Q: What does DFT-PBEsol give for Li<sub>2</sub>AgF<sub>4</sub> [P2<sub>1</sub>/c, no. 14]?
A: The W (frontier d band) is 1.72 eV, the maximum hopping amplitude t<sub>max</sub> of the frontier d bands is 0.220 eV, the dimensionality of the strong-hopping network is 2 and the variation in orbital energy among the frontier d orbitals is 0.00 eV.

Task: estimate the a study of an altermagnet's splitting in HSE06 (with r2SCAN's k-mesh correction) result for CuNiO(SO<sub>4</sub>) [C2/c, no. 15] (remark: from a coarse k-mesh).
Answer: mean altermagnetic spin-splitting energy calculated with the HSE06 hybrid functional 0.113 eV